DFT results

- TiO2 in the rutile structure with Al on 2 of the Ti sites and 1 O site left vacant in 16 formula units, lowest arrangement found, stress-free, space group Fmm2, the ideal rutile cell's axes a ≤ b, single domain at 0 K and fixed strain: LDA (remark: the same calculation in r2SCAN+rVV10 missed its lab check; functionals disagree over twofold along one direction; functionals disagree on whether it's polar; the cell is polar, so this may be a frozen ferroelectric's response; undoped rutile TiO2 comes out much too soft) smallest eigenvalue of the static dielectric tensor 60.1, middle principal value of the diagonalised static permittivity tensor 102, highest principal value of the static permittivity tensor 438
- perovskite SrHfO3 with 1 substitutional Sr_Hf and 1 V_O in 8 formula units, most stable configuration found, fully relaxed, P1 symmetry, pseudocubic a ≤ b ≤ c, clamped single-domain values at 0 K: PBEsol (remark: the same calculation in r2SCAN+rVV10 missed its lab check) smallest eigenvalue of the static dielectric tensor 26.7, middle principal value of the diagonalised static permittivity tensor 29.4, highest principal value of the static permittivity tensor 31.7
- (Y, Al) co-substituted perovskite SrTiO3 (4 Y on Sr sites and 4 Al on Ti sites per 8 formula units), one stress-free quasi-random supercell, space group: P1, pseudocubic axes: a ≤ b ≤ c, single domain, temperature: 0 K, strain: fixed: PBEsol (remark: the same calculation in r2SCAN+rVV10 missed its lab check; the cell is polar, so this may be a frozen ferroelectric's response; omits the quantum motion that keeps real SrTiO3 non-polar) smallest eigenvalue of the static dielectric tensor 44.7, middle principal value of the diagonalised static permittivity tensor 45.3, highest principal value of the static permittivity tensor 55.6
- anatase TiO2 with 2 Lu for Ti and 1 O vacancy in 8 formula units, lowest arrangement found, stress-free, space group P1, the ideal anatase cell's axes a ≤ b, single domain at 0 K and fixed strain: LDA (remark: the same calculation in r2SCAN+rVV10 missed its lab check; the anatase cell is probably only metastable; the anatase cell is partly reconstructed) smallest eigenvalue of the static dielectric tensor 14.1, middle principal value of the diagonalised static permittivity tensor 20.6, highest principal value of the static permittivity tensor 21.3
- superlattice of alternating rutile TiO2 and SiO2 layers in the (101) orientation, 1 and 3 cation planes in turn, stress-free, space group P21, the ideal rutile cell's axes, single domain at 0 K and fixed strain: r2SCAN+rVV10 with PBEsol's Born charges and ε∞ (remark: this method missed its lab check; functionals disagree on how polar it is; the cell is polar, so this may be a frozen ferroelectric's response; undoped rutile TiO2 comes out much too soft) smallest eigenvalue of the static dielectric tensor 15.0, middle principal value of the diagonalised static permittivity tensor 76.7, highest principal value of the static permittivity tensor 374
- rutile TiO2 with 1 Si for Ti in 8 formula units, (110) film at +2% biaxial strain, space group P1, the ideal rutile cell's axes a ≤ b, single domain at 0 K and fixed strain: PBEsol (remark: the same calculation in r2SCAN+rVV10 missed its lab check; functionals disagree on how polar it is; for one orientation of the dopants; the cell is polar, so this may be a frozen ferroelectric's response; undoped rutile TiO2 comes out much too soft) smallest eigenvalue of the static dielectric tensor 84.4, middle principal value of the diagonalised static permittivity tensor 121, highest principal value of the static permittivity tensor 426
- perovskite SrTiO3 with 1 Ca for Ti and 1 O vacancy in 8 formula units, lowest arrangement found, stress-free, space group P1, pseudocubic axes a ≤ b ≤ c, single domain at 0 K and fixed strain: PBEsol (remark: the same calculation in r2SCAN+rVV10 missed its lab check; a very soft mode makes the permittivity uncertain along one axis; the cell is polar, so this may be a frozen ferroelectric's response; omits the quantum motion that keeps real SrTiO3 non-polar) smallest eigenvalue of the static dielectric tensor 60.6, middle principal value of the diagonalised static permittivity tensor 72.0, highest principal value of the static permittivity tensor 143
- SrTiO3 (perovskite, 8 f.u. cell, 1 Zr in place of Ti), stress-free, space group R3, pseudocubic axes a ≤ b ≤ c, single domain at 0 K and fixed strain: PBEsol (remark: the same calculation in r2SCAN+rVV10 missed its lab check; the cell is polar, so this may be a frozen ferroelectric's response; omits the quantum motion that keeps real SrTiO3 non-polar) smallest eigenvalue of the static dielectric tensor 69.2, middle principal value of the diagonalised static permittivity tensor 96.8, highest principal value of the static permittivity tensor 96.8
- SrSnO3 (perovskite), epitaxial (001) film, in-plane biaxial strain of +1%, orthorhombic Pnma, pseudocubic a ≤ b, monodomain, 0 K, strain held fixed: r2SCAN+rVV10 with PBEsol's Born charges and ε∞ (remark: not checked against measurements) smallest eigenvalue of the static dielectric tensor 15.2, middle principal value of the diagonalised static permittivity tensor 15.8, highest principal value of the static permittivity tensor 18.6
- rutile TiO2, (101) film at -0.5% biaxial strain, space group P21/c, the ideal rutile cell's axes, single domain at 0 K and fixed strain: LDA (remark: the same calculation in r2SCAN+rVV10 missed its lab check; functionals disagree over twofold along one direction; undoped rutile TiO2 comes out much too soft) smallest eigenvalue of the static dielectric tensor 173, middle principal value of the diagonalised static permittivity tensor 175, highest principal value of the static permittivity tensor 287
- (Bi, H) co-doped anatase TiO2 (1 Bi_Ti + 1 H_i in 8 f.u.), minimum-energy configuration among those examined, no residual stress, sp. gr. P1, anatase parent-cell axes (a ≤ b), monodomain at constant strain and 0 K: PBEsol (remark: the same calculation in r2SCAN+rVV10 missed its lab check; the cell is polar, so this may be a frozen ferroelectric's response) smallest eigenvalue of the static dielectric tensor 28.5, middle principal value of the diagonalised static permittivity tensor 41.1, highest principal value of the static permittivity tensor 76.8
- Ruddlesden–Popper (RP) compound Ca2SnO4, stress-free, space group Pbca, the ideal Ruddlesden-Popper cell's axes a ≤ b, single domain at 0 K and fixed strain: LDA smallest eigenvalue of the static dielectric tensor 11.6, middle principal value of the diagonalised static permittivity tensor 12.8, highest principal value of the static permittivity tensor 13.5